{"formula": "α-cristobalite SiO2(101) with 4.9 single silanols per nm²", "case": "O atom (in CHCl2HfO2; bonded to C and Hf; one of 2 alike) of the adsorbed product of the step O-HfCl3* + HCOOH → O-HfCl2(O2CH)* + HCl (earlier: HfCl4 binds at O-H and loses Cl as HCl), coverage 0.61 per nm²", "xc": "PBEsol ΔSCF on r²SCAN+rVV10 geometries", "remark": "not checked against measurements; the product may have lower forms", "O 1s binding energy shift relative to O bonded to C in gas-phase HCOOH [eV]": -0.43}
{"formula": "amorphous Al₂O₃/amorphous InGa₃Zn₂O₈ heterostructure", "case": "O atom (bonded to 3 Al at 1.74 to 1.89 Å; 2.5 Å from the defect's centre; 5.1 Å into the amorphous Al2O3 from the interface) at an O vacancy (charge 0; 5.2 Å into the amorphous Al2O3 from the interface) in a stack", "xc": "HSE06 ΔSCF", "remark": "atoms' shifts narrowly missed their lab check; one small model of the interface; includes this model's interface dipole", "O 1s chemical shift from the average binding energy in the bulk-like region of the amorphous InGa₃Zn₂O₈ in the absence of the defect [eV]": -0.62}
{"formula": "amorphous SiO₂/amorphous InGaZnO₄ heterostructure", "case": "O atom (bonded to 1 Si at 1.67 Å and 2 In at 2.09 to 2.19 Å; 2.9 Å from the defect's centre; 1.2 Å into the amorphous InGaZnO4 from the interface) at an O vacancy with added F (charge +1; 1.3 Å into the amorphous InGaZnO4 from the interface) in a stack", "xc": "HSE06 ΔSCF", "remark": "atoms' shifts narrowly missed their lab check; one small model of the interface; includes a wider rearrangement of the stack", "O 1s core-level shift (CLS) referenced to the same atom in the defect-free cell [eV]": 0.92}
{"formula": "SiO2 on Si(001) (model 4)", "case": "O atom (bonded to 2 Si at 1.63 to 1.64 Å with an angle of 138°; 3.4 Å from the defect's centre; 0.1 Å into the Si from the interface) at a Si dangling bond (backed by three Si, a centre of the Pb family) (charge -1; 1.1 Å into the Si from the interface) in a stack", "xc": "r²SCAN ΔSCF on HSE06 geometries", "remark": "atoms' shifts narrowly missed their lab check; one small model of the interface", "O 1s core-level shift (CLS) referenced to the same atom in the defect-free cell [eV]": -0.76}
{"formula": "amorphous Al₂O₃/amorphous InGaZnO₄ heterostructure", "case": "O atom (bonded to 4 Al at 1.85 to 1.98 Å; 4.0 Å from the defect's centre; 1.1 Å into the amorphous Al2O3 from the interface) at an O vacancy (charge +2; 5.1 Å into the amorphous Al2O3 from the interface) in a stack", "xc": "PBEsol ΔSCF on HSE06 geometries", "remark": "atoms' shifts narrowly missed their lab check; one small model of the interface; includes a wider rearrangement of the stack; the band offset between the layers probably has the wrong sign; not converged with the cell's size", "O 1s chemical shift from the average binding energy in the bulk-like region of the amorphous InGaZnO₄ in the absence of the defect [eV]": 2.22, "O 1s initial-state shift with respect to the average binding energy in the interior of the amorphous InGaZnO₄ without the defect [eV]": 0.90}
{"formula": "monoclinic HZO", "sg": "Pc", "case": "substitutional silicon on the hafnium site next to interstitial oxygen (Si_Hf–Oᵢ), polar orthorhombic phase, Hf and Zr in alternate (001) planes, charge 0, atom: O with 1 O at 1.44 Å, 1 Si at 1.74 Å and 1 Zr at 2.80 Å, part of the defect", "xc": "HSE06 ΔSCF on r²SCAN geometries", "remark": "such values missed their lab check", "O 1s core-level binding energy shift relative to the average over O sites in the perfect crystal [eV]": 1.88}
{"formula": "beta-gallium oxide", "case": "substitutional vanadium on the gallium site, charge +2, on the Ga site with 4 O at 1.84 to 1.87 Å, atom: O with 1 V at 1.73 Å and 2 Ga at 1.93 to 2.12 Å, 1.7 Å from the defect", "xc": "r²SCAN ΔSCF", "remark": "such values missed their lab check", "O 1s core-level shift relative to the same site in the perfect crystal [eV]": 1.44, "O 1s core-level binding energy shift relative to the average over O sites in the perfect crystal [eV]": 1.56, "initial-state O 1s binding-energy shift with respect to the corresponding site in the pristine crystal [eV]": 2.05, "screening contribution to the O 1s binding-energy shift with respect to the corresponding site in the pristine crystal [eV]": -0.61}
{"formula": "monoclinic IGZO", "sg": "P2/m", "case": "substitutional tin on the indium site next to a vacant zinc site (Sn_In–Va_Zn), Ga and Zn ordered in rows, charge -1, on the In site with 6 O at 2.17 to 2.23 Å, atom: O with 1 Sn at 2.02 Å and 2 In at 2.12 to 2.13 Å, 2.0 Å from the defect", "xc": "HSE06 ΔSCF on r²SCAN geometries", "remark": "such values missed their lab check", "O 1s core-level shift relative to the same site in the perfect crystal [eV]": -0.56, "O 1s core-level binding energy shift relative to the average over O sites in the perfect crystal [eV]": -0.79}
{"formula": "amorphous Ga-Zn oxide (Ga:Zn = 1:5)", "case": "O atom (of a hydroxyl; neighbours Zn at 1.97 Å (which has 4 O), Zn at 2.05 Å (4 O), Zn at 2.06 Å (4 O); H at 0.980 Å; 0.98 Å from the defect) at interstitial H (charge -1; as a hydroxyl; nearest metals Zn at 2.5 Å, Zn at 2.6 Å, Zn at 2.7 Å, Zn at 3.0 Å and Zn at 3.0 Å)", "xc": "HSE06 ΔSCF on r²SCAN geometries", "remark": "a learned potential made the glass; it may ionize in a larger cell; metals trap two of the electrons, and in HSE06 such forms are almost never as stable as charge +1; without the cell's charged background, about 0.2 eV higher per unit of positive charge", "O 1s BE shift vs. mean O BE of the defect-free film [eV]": 1.52}
{"formula": "α-alumina", "case": "substitutional palladium on the aluminum site (Pd_Al), charge +1, atom: O with 3 Al at 1.89 to 2.04 Å and 1 Pd at 1.99 Å, 2.0 Å from the defect", "xc": "HSE06 ΔSCF on r²SCAN geometries", "remark": "such values missed their lab check", "O 1s BE shift vs. pristine crystal [eV]": 0.83}
{"formula": "bare Ir(111) slab", "case": "O atom (bonded to 3 Ir of the surface) of reacted RuO4 (split into O3Ru (on Ir) and O (on Ir)), adsorbed at a surface density of 0.98 × 10¹⁴ per cm²", "xc": "RPBE ΔSCF on r²SCAN+rVV10 geometries", "remark": "not checked against measurements; other products may be lower", "ΔEB(O 1s) relative to Ru-bonded O in RuO₄ gas with the surface's pre-adsorption work function added [eV]": -3.50}
{"formula": "silicon (100) surface in the 2×1 reconstruction with one chlorine atom bonded to each dimer atom", "case": "O atom (in H2O, which has no bond to the surface; bonded to 2 H; donating an H bond to Cl) of reacted H2O2 (split into H2O (with no bond to the surface) and O (on Si)), adsorbed at a surface density of 0.85 × 10¹⁴ per cm²", "xc": "r²SCAN ΔSCF on r²SCAN+rVV10 geometries", "remark": "not checked against measurements; other products may be lower", "shift in oxygen 1s binding energy from that of oxygen bonded to hydrogen and oxygen in H₂O₂ vapor [eV]": -2.75, "initial-state part of the O 1s shift (relative to O bonded to H and O in gaseous H2O2) [eV]": -1.01, "final-state (screening) part of the O 1s shift (relative to O bonded to H and O in gaseous H2O2) [eV]": -1.74}
{"formula": "bare Ru(0001) slab", "case": "O atom (bonded to C, and to Ru of the surface) of intact adsorbed HCOOH, adsorbed at a surface density of 0.99 × 10¹⁴ per cm²", "xc": "r²SCAN ΔSCF on r²SCAN+rVV10 geometries", "remark": "not checked against measurements; at best metastable, as a reacted form is lower", "ΔEB(O 1s) relative to C-bonded O in HCOOH gas with the surface's pre-adsorption work function added [eV]": -1.46, "O 1s CLS in the initial-state approximation, relative to O bonded to C in gas-phase HCOOH, after addition of the adsorbate-free slab's work function [eV]": 1.99, "O 1s final-state shift (screening part only) vs. C-bonded O in HCOOH(g), after adding the adsorbate-free surface work function [eV]": -3.45}
{"formula": "amorphous In-Ga oxide (In:Ga = 2:1)", "case": "O atom (neighbours Ga at 1.83 Å (which has 4 O), In at 2.12 Å (6 O), In at 2.18 Å (6 O)), defect-free, quenched sample 1", "xc": "r²SCAN ΔSCF", "remark": "not checked against measurements; a learned potential made the glass", "O 1s BE shift vs. mean O BE of the defect-free film [eV]": -0.30}
{"formula": "tetragonal strontium titanate", "case": "substitutional magnesium on the titanium site (Mg_Ti), charge -2, atom: O with 1 Ti at 1.84 Å, 1 Mg at 2.03 Å and 4 Sr at 2.60 to 2.87 Å, 2.0 Å from the defect", "xc": "HSE06 ΔSCF on r²SCAN geometries", "remark": "such values missed their lab check", "O 1s core-level shift relative to the same site in the perfect crystal [eV]": -0.24, "O 1s core-level binding energy shift relative to the average over O sites in the perfect crystal [eV]": -0.24}
{"formula": "amorphous In-Zn-O with In:Zn = 1:5", "case": "O atom (neighbours Zn at 1.94 Å (which has 4 O), In at 2.10 Å (5 O), In at 2.16 Å (5 O), Zn at 2.21 Å (4 O); 2.56 Å from the defect) at interstitial H (charge -1; as H on metal; nearest metals Zn at 1.6 Å, In at 2.1 Å, Zn at 2.6 Å, Zn at 3.2 Å and Zn at 3.2 Å)", "xc": "HSE06 ΔSCF on r²SCAN geometries", "remark": "not checked against measurements; a learned potential made the glass; usually not the lowest form at this charge; without the cell's charged background, about 0.2 eV higher per unit of positive charge", "O 1s BE shift vs. mean O BE of the defect-free film [eV]": 0.13}
{"formula": "amorphous 1:1:2 indium-gallium-zinc oxide", "case": "O atom (of a hydroxyl; neighbours Zn at 1.98 Å (which has 4 O), In at 2.19 Å (5 O), In at 2.53 Å (6 O); H at 0.970 Å; 0.97 Å from the defect) at interstitial H (charge +1; as a hydroxyl; nearest metals Zn at 2.3 Å, In at 2.6 Å, In at 2.8 Å, Ga at 2.8 Å and Zn at 3.3 Å)", "xc": "HSE06 ΔSCF on r²SCAN geometries", "remark": "a learned potential made the glass; without the cell's charged background, about 0.2 eV higher per unit of positive charge", "O 1s BE shift vs. mean O BE of the defect-free film [eV]": 1.95}
{"formula": "Al₂O₃ on (0001)-oriented GaN", "case": "O atom (bonded to 3 Al at 1.71 to 1.93 Å; 3.0 Å from the defect's centre; 2.9 Å into the amorphous Al2O3 from the interface at the N face (000-1) of GaN) at interstitial H (charge -1; 5.0 Å into the amorphous Al2O3 from the interface at the N face (000-1) of GaN) in a stack", "xc": "r²SCAN ΔSCF on HSE06 geometries", "remark": "atoms' shifts narrowly missed their lab check; one small model of the interface; the glass has partly ordered", "O 1s chemical shift from the average binding energy in the bulk-like region of the amorphous Al₂O₃ in the absence of the defect [eV]": -0.23}
{"formula": "amorphous In-Ga-O with In:Ga = 1:5", "case": "O atom (neighbours Ga at 1.79 Å (which has 4 O), Ga at 1.82 Å (4 O); 3.7 Å from the defect) at an O vacancy (charge +2; the missing O was bonded to 4 Ga; nearest metals Ga at 2.2 Å, Ga at 2.2 Å, Ga at 2.5 Å, Ga at 2.7 Å and Ga at 3.5 Å)", "xc": "LAK ΔSCF on r²SCAN geometries", "remark": "not checked against measurements; a learned potential made the glass; without the cell's charged background, about 0.2 eV higher per unit of positive charge", "O 1s BE shift vs. mean O BE of the defect-free film [eV]": -0.86}
{"formula": "non-crystalline HfO₂ on top of a single WS₂ monolayer", "case": "O atom (bonded to 2 Hf at 1.94 to 1.99 Å with an angle of 110°; 0.0 Å from the defect's centre; 1.2 Å into the amorphous HfO2 from the interface) at an O dangling bond (backed by two Hf) (charge -1; 1.2 Å into the amorphous HfO2 from the interface) in a stack", "xc": "HSE06 ΔSCF on HSE06+D3(BJ) geometries", "remark": "atoms' shifts narrowly missed their lab check; one small model of the interface", "O 1s core-level shift (CLS) referenced to the same atom in the defect-free cell [eV]": -2.56}
{"formula": "hydroxyl-covered monoclinic HfO₂(1̄11) with OH densities of 2.3 nm⁻² (terminal) and 2.3 nm⁻² (bridging)", "case": "O atom (in C5H6HfO; bonded to H and Hf, and to Hf of the surface) of the adsorbed product of the step (O)2Hf(C5H5)(NMe2)* + H2O → (O)2Hf(C5H5)(OH)* + HNMe2 (earlier: HfCp(NMe2)3 binds at O-H and loses NMe2 as HNMe2, then the grafted group loses NMe2 as HNMe2 to another O-H), adsorbed at a surface density of 0.76 × 10¹⁴ per cm²", "xc": "PBEsol ΔSCF on r²SCAN+rVV10 geometries", "remark": "not checked against measurements; the product may have lower forms", "EB(O 1s) − EB(O 1s of O bonded to 2 H in gas-phase H₂O) [eV]": -3.34}
{"formula": "amorphous 2:2:1 indium-gallium-zinc oxide", "case": "O atom (of a hydroxyl; neighbours In at 2.17 Å (which has 5 O), In at 2.30 Å (6 O), In at 2.52 Å (6 O); H at 0.992 Å; 0.99 Å from the defect) at interstitial H (charge -1; as a hydroxyl; nearest metals In at 2.6 Å, Ga at 2.7 Å, In at 2.8 Å, In at 2.9 Å and In at 2.9 Å)", "xc": "HSE06 ΔSCF on r²SCAN geometries", "remark": "a learned potential made the glass; the structure isn't a minimum in HSE06; metals trap two of the electrons, and in HSE06 such forms are almost never as stable as charge +1; includes a lasting rearrangement of the glass; without the cell's charged background, about 0.2 eV higher per unit of positive charge", "O 1s BE shift vs. mean O BE of the defect-free film [eV]": 0.61}
{"formula": "TiN(001)/HfO₂(010)/TiN(001) heterostructure with HfO₂ in the monoclinic phase", "case": "O atom (bonded to 1 Hf at 1.93 Å, 1 Ti at 2.00 Å and 1 La at 2.18 Å; bonded to the added La; 1.9 Å into the monoclinic HfO2(010) from the electrode's outer plane) at La on Hf's site (2.8 Å into the monoclinic HfO2(010) from the electrode's outer plane) in a stack", "xc": "r²SCAN ΔSCF", "remark": "atoms' shifts narrowly missed their lab check; one small model of the interface; the stack has a lower, rebuilt form; the shift's zero is unsure by a few tenths of an eV", "O 1s XPS chemical shift relative to the average binding energy 3–5.5 Å from the metal electrode in defect-free monoclinic HfO₂(010) [eV]": -1.02}
{"formula": "amorphous In-Ga-Zn oxide (In:Ga:Zn = 1:3:6)", "case": "O atom (neighbours Ga at 1.84 Å (which has 4 O), Zn at 2.11 Å (4 O), Zn at 2.17 Å (4 O), In at 2.19 Å (5 O)), defect-free, quenched sample 1", "xc": "r²SCAN ΔSCF", "remark": "not checked against measurements; a learned potential made the glass", "O 1s BE shift vs. mean O BE of the defect-free film [eV]": -0.05}
{"formula": "o-Hf₀.₅Zr₀.₅O₂(100) on a-SiO₂", "case": "O atom (bonded to 2 Zr at 2.04 to 2.16 Å and 1 Hf at 2.07 Å; 2.4 Å from the defect's centre; 2.9 Å into the orthorhombic Hf0.5Zr0.5O2 from the interface) at an O vacancy (charge 0; 1.8 Å into the orthorhombic Hf0.5Zr0.5O2 from the interface) in a stack", "xc": "PBEsol ΔSCF on HSE06 geometries", "remark": "atoms' shifts narrowly missed their lab check; one small model of the interface; the alloy is an ordered stand-in", "core-level O 1s binding-energy shift (relative to the mean line inside the orthorhombic Hf0.5Zr0.5O2 without the defect) [eV]": -0.28, "initial-state part of the O 1s shift (relative to the mean line inside the orthorhombic Hf0.5Zr0.5O2 without the defect) [eV]": -0.19, "O 1s final-state shift relative to the mean line of the defect-free orthorhombic Hf₀.₅Zr₀.₅O₂ interior [eV]": -0.09}
{"formula": "HfO₂/nitrided SiO₂/Si(001)", "case": "O atom (bonded to 2 Si at 1.62 to 1.72 Å with an angle of 144°; 3.4 Å from the defect's centre; 1.2 Å into the amorphous SiO2 from the Si/SiO2 interface at the channel's lower face) at a Si dangling bond (backed by three Si) (charge -1; 0.2 Å into the Si from the Si/SiO2 interface at the channel's lower face) in a stack", "xc": "HSE06 ΔSCF", "remark": "atoms' shifts narrowly missed their lab check; one small model of the interface", "O 1s core-level shift relative to the mean binding energy inside the defect-free amorphous SiO₂ on the channel's upper face [eV]": -0.73}
{"formula": "amorphous In-Ga-O with In:Ga = 1:1", "case": "O atom (neighbours In at 2.17 Å (which has 6 O), In at 2.18 Å (6 O), In at 2.20 Å (5 O), In at 2.24 Å (4 O); 3.14 Å from the defect) at an O vacancy holding one H (charge -1; as H on metal; the missing O was bonded to 4 In; nearest metals In at 2.1 Å, In at 2.3 Å, In at 2.3 Å, In at 2.6 Å and Ga at 3.1 Å)", "xc": "LAK ΔSCF on r²SCAN geometries", "remark": "not checked against measurements; a learned potential made the glass; it may ionize in a larger cell; metals trap two of the electrons, and in HSE06 such forms are almost never as stable as charge +1; without the cell's charged background, about 0.2 eV higher per unit of positive charge", "O 1s BE shift vs. mean O BE of the defect-free film [eV]": 0.01}
{"formula": "amorphous In-Ga-Zn oxide (In:Ga:Zn = 2:1:2)", "case": "O atom (of a hydroxyl; neighbours Zn at 1.94 Å (which has 4 O), Ga at 2.14 Å (5 O), In at 2.25 Å (4 O); H at 1.001 Å; 1.0 Å from the defect) at interstitial H (charge -1; as a hydroxyl; nearest metals Zn at 2.4 Å, Ga at 2.5 Å, Ga at 2.6 Å, In at 2.8 Å and Ga at 2.8 Å)", "xc": "HSE06 ΔSCF on r²SCAN geometries", "remark": "a learned potential made the glass; the structure isn't a minimum in HSE06; it may ionize in a larger cell; metals trap two of the electrons, and in HSE06 such forms are almost never as stable as charge +1; includes a lasting rearrangement of the glass; without the cell's charged background, about 0.2 eV higher per unit of positive charge", "O 1s BE shift vs. mean O BE of the defect-free film [eV]": 0.74}
{"formula": "HfO₂/GaAs(001) stack (Ga-terminated substrate)", "case": "O atom (bonded to 4 Hf at 2.15 to 2.35 Å; 5.6 Å into the amorphous HfO2 from the interface) in a stack", "xc": "PBEsol ΔSCF on HSE06 geometries", "remark": "atoms' shifts narrowly missed their lab check; one small model of the interface", "ΔBE(O 1s) vs. the amorphous HfO₂ interior mean [eV]": 0.05, "initial-state O 1s core-level shift with respect to the average line position inside the a-HfO₂ [eV]": 0.09, "final-state screening component of the O 1s XPS shift from the mean line in the bulk-like region of the amorphous HfO₂ [eV]": -0.04}
{"formula": "amorphous In-Zn-O with In:Zn = 1:1", "case": "random atom, defect-free", "xc": "LAK ΔSCF on r²SCAN geometries", "remark": "not checked against measurements; a learned potential made the glass", "mean shift in O 1s core-electron binding energy (ΔCEBE) across 32 sites, measured from the oxygen average in the defect-free film [eV]": -0.03, "shift in O 1s core-electron binding energy (ΔCEBE) from the O average of the film without defects, minimum of 32 sites [eV]": -0.39, "highest O 1s core-level shift among 32 sites, relative to the mean O 1s binding energy of the defect-free film [eV]": 0.50, "O 1s XPS BE shift variability between sites (1 SD, n = 32) [eV]": 0.27, "O 1s core-level binding energy shift relative to the O average in the defect-free film, averaged over the 10 sites bonded to 2 In and 2 Zn [eV]": 0.15, "O 1s core-level binding energy shift relative to the O average in the defect-free film, averaged over the 9 sites bonded to 3 In and 1 Zn [eV]": -0.12}
{"formula": "amorphous In-Ga-Zn oxide (In:Ga:Zn = 5:1:6)", "case": "O atom (neighbours Zn at 1.94 Å (which has 5 O), In at 2.04 Å (6 O), In at 2.18 Å (4 O); 3.98 Å from the defect) at an O vacancy (charge 0; the missing O was bonded to 2 In, 1 Ga and 1 Zn; nearest metals Ga at 1.6 Å, In at 1.8 Å, Zn at 2.3 Å, In at 2.7 Å and In at 3.5 Å)", "xc": "LAK ΔSCF on r²SCAN geometries", "remark": "not checked against measurements; a learned potential made the glass", "O 1s BE shift vs. mean O BE of the defect-free film [eV]": -0.36}
{"formula": "orthorhombic disilicon dinitride oxide", "sg": "Cmc2₁", "case": "substitutional fluorine on the oxygen site next to antisite oxygen on the nitrogen sublattice (F_O–O_N), charge -2, atom: O with 2 Si at 1.60 to 1.76 Å, 2.4 Å from the defect", "xc": "HSE06 ΔSCF on r²SCAN geometries", "remark": "such values missed their lab check", "O 1s BE shift vs. pristine crystal [eV]": -2.63}